Calculated properties

Crystal  Symmetry  Theory  Remark  Magnetic moment per atom [μB/atom]
rhombohedral TlRa2PaO6  No. 148  r²SCAN  -  0.0
cubic lithium hydride  No. 216  PBE  -  0.0
monoclinic Cs2MgSnS4  No. 5  r2SCAN+rVV10  -  0.0
orthorhombic KAg2Bi  No. 65  r²SCAN  -  0.0
WOCl2  P42/mcm  r2SCAN+U+rVV10  the magnetic order is undecided  0.5
orthorhombic Ag3Sb  No. 63  r²SCAN  -  0.0
orthorhombic NaTa3N5  No. 63  r²SCAN  -  0.0
orthorhombic Ta3B  No. 63  r²SCAN  -  0.0